CoNi2Al3 in P4/mmm, (110) facet, 8.0 Å thick | PBE (remark: doubtful: it includes the strain energy of another functional's geometry) | E_surf: 1.73 J/m^2
LaPd2Ge2 in I4/mmm, (100) facet, 6.6 Å thick | WC (remark: doubtful: it includes the strain energy of another functional's geometry) | E_surf: 1.36 J/m^2
NiCu5 in C2/m, (010) surface, 11.3 Å film | SevenNet-0 (machine-learned potential) | E_surf: 1.54 J/m^2
GeSiCSn in R3m, (11-20) surface, 3.7 Å film | PBE (remark: doubtful: it includes the strain energy of another functional's geometry) | E_surf: 0.80 J/m^2
B20 RuGe in P213, (001) facet, 9.7 Å thick | PBEsol | E_surf: 1.91 J/m^2
SnSiO4 in Cmmm, (010) facet, 9.7 Å thick | PBE (remark: doubtful: it includes the strain energy of another functional's geometry) | E_surf: 1.20 J/m^2
Heusler TiFe2Sn, (110) facet, 8.4 Å thick | r2SCAN (remark: doubtful: it includes the strain energy of another functional's geometry) | E_surf: 1.73 J/m^2
GaAl5 in C2/m, (100) facet, 12.1 Å thick | PBE (remark: doubtful: it includes the strain energy of another functional's geometry) | E_surf: 0.89 J/m^2
PtPdSn8 in C222, (100) facet, 13.1 Å thick | PET-OMat-S (machine-learned potential) | E_surf: 0.63 J/m^2
ScAlN2 in C2/m, (010) facet, 4.5 Å thick | PBEsol | E_surf: 3.19 J/m^2
IrCo in P63/mmc, (10-10) facet, 6.9 Å thick | SevenNet-0 (machine-learned potential) (remark: not the ground state) | E_surf: 2.32 J/m^2
CoCu2 in P-3m1, (0001) facet, 6.3 Å thick | PBEsol (remark: doubtful: it includes the strain energy of another functional's geometry) | E_surf: 1.75 J/m^2
Fe2GeSi in Pmn21, (010) facet, 5.5 Å thick | MACE-MPA-0 (machine-learned potential) | E_surf: 1.93 J/m^2
B33 ZrNi, (001) facet, 12.2 Å thick | EAM (force field) | E_surf: 2.03 J/m^2
α-PbO2-type tin dioxide in Pbcn, (001) facet, 5.3 Å thick | rigid-ion Morse (force field) | E_surf: 1.89 J/m^2
CuInSTe in R3m, (11-20) facet, 6.3 Å thick | rSCAN (remark: doubtful: it includes the strain energy of another functional's geometry) | E_surf: 0.34 J/m^2